First-principles data

AlGaNAs (11-20) (space group P3m1), film thickness 8.8 Å
functional: DFT (r2SCAN)
valence band maximum below the vacuum level: 4.8 eV

CdRbBr3 (space group Pm-3m)
functional: DFT (PBEsol)
remark: doubtful
m_h* (harmonic average over directions): 0.455 m_0